DFT results

r²SCAN predicts that AgCdCuGeS2Te2 (C2) has a calculated energy gap of 0.2 eV. GGA-PBEsol gives C2NbTa2Ti (Pm) an average volume per atom of 13 Å³ per atom. r²SCAN+rVV10 predicts that boron monoselenide (P-3m1) has an average volume per atom of 16 Å³ per atom. rVV10 gives S3Se3Sn4 (P2/m) a DOS within ~0.4 eV of EF of 0.467 states/eV per atom, a highest zone-center phonon frequency of the computed cell of 238.1 cm^-1 and an enthalpy of mixing ΔH_mix from the R-3m end members Sn2Se3 and Sn2S3 of 6.592 meV atom⁻¹. LDA predicts that GePb3Se4 (R-3m) (remark: doubtful: the gap is so narrow that the bands may be crossed or inverted) has a calculated energy gap of 0.1 eV. r²SCAN gives C3Ca2 (C2/m) a directional harmonic mean hole mass ⟨1/mh*⟩⁻¹ of 0.892 m₀. PET-OMAD-S (machine-learned potential) gives Ag2Al2S3Se (C2) a S-wave velocity of the polycrystalline material of 2.055 km/s and a Debye temperature ΘD from the average sound velocity of 248.4 K. DD-PBE0+SOC predicts that BaMgO3Pt (C2/m) has a calculated Eg^dir of 2.965 eV. LDA predicts that AlCuIr2 (Fm-3m) (remark: without LO-TO splitting) has a highest Γ-point phonon frequency of 333 cm^-1. GGA-PBEsol predicts that Ba2CaH6 (Fm-3m) (remark: without LO-TO splitting) has a highest Γ-point phonon frequency of 1164 cm^-1. MS2 predicts that Ti4PdAg3 (P4/mmm) (remark: doubtful: it includes the strain energy of another functional's geometry) has an E_form of -0.1 eV atom⁻¹. PET-MAD-S 1.6 (machine-learned potential) predicts that L10 IrTa has an incompressibility of 218 GPa. HSE predicts that AlCaZn3 (I4mm) (with the lattice vectors of SrZn3Al) has a DOS within ~0.2 eV of EF of 0.364 states/eV per atom. HSE predicts that AlCl6In2Li (Fm-3m) has an E_form of -1.4 eV atom⁻¹. vdW-DF2 gives GeReRhRu (F-43m) an average volume per atom of 16 Å³ per atom. HSE predicts that AgGa2Zr (P4/mmm) (P = 6 GPa) has a DOS within ~0.2 eV of EF of 0.265 states/eV per atom and a mean Fermi velocity ⟨vF⟩ of 8.045 10⁵ m/s.